* CaLa2Se4 (space group Cmcm): r2SCAN+rVV10 electron band mass 0.75 m₀
* orthorhombic bismuth sesquioxide (space group Fdd2): r2SCAN meta-GGA electron band mass 1.10 m₀
* rhombohedral FrAtCl2 (space group R-3m): r2SCAN+rVV10 electron band mass 0.88 m₀
* triclinic Ta2CoF12 (space group P-1): r2SCAN+U+rVV10 electron band mass 40.00 m₀
* RbAgZrBr6 (space group P-31c): r2SCAN+rVV10 electron band mass 3.20 m₀
* tetragonal MgEu2Si2O7 (space group P-421m): r2SCAN meta-GGA electron band mass 0.52 m₀
* monoclinic PdPoBr2 (space group P21/m): r2SCAN+rVV10 electron band mass 0.54 m₀
* NaLiSr2H6 (space group Fm-3m): r2SCAN meta-GGA electron band mass 0.43 m₀
* triclinic C14H18Br2N2 (space group P1): r2SCAN+rVV10 electron band mass 3.10 m₀
* monoclinic C15H11N3O3 (space group Cc): r2SCAN+rVV10 electron band mass 12.00 m₀
* tetragonal Cu2Sr5N4 (space group P4/ncc): r2SCAN meta-GGA electron band mass 0.68 m₀
* orthorhombic NpSeBr (space group Pmmn): r2SCAN+rVV10 electron band mass 5.10 m₀
* In3V2F9 (space group R-3c): r2SCAN+U electron band mass 45.00 m₀
* ZnZrCl6 (space group P-31c): r2SCAN+rVV10 electron band mass 3.80 m₀
* tetragonal CrNaK2O4 (space group I-4): r2SCAN+U electron band mass 11.00 m₀
* monoclinic CrNaF4 (space group P21/c): r2SCAN+U electron band mass 2.40 m₀
* monoclinic NpSc2NiO8 (space group C2/m): r2SCAN+U electron band mass 1.10 m₀
* Ba6Sb3As (space group P21/c): r2SCAN+rVV10 electron band mass 0.32 m₀
* monoclinic Ir2NiF8 (space group C2/m): r2SCAN+U electron band mass 5.70 m₀
* hexagonal molybdenum(IV) telluride (space group P-6m2): r2SCAN+rVV10 electron band mass 0.71 m₀
* monoclinic RuBa2K3O6 (space group C2/m): r2SCAN meta-GGA electron band mass 11.00 m₀
* RhF5 (space group C2/c): r2SCAN+rVV10 electron band mass 48.00 m₀
* triclinic C13H14Cl2SiZr (space group P-1): r2SCAN+rVV10 electron band mass 6.20 m₀
* orthorhombic MgLi2GeS4 (space group Pmn21): r2SCAN meta-GGA electron band mass 0.84 m₀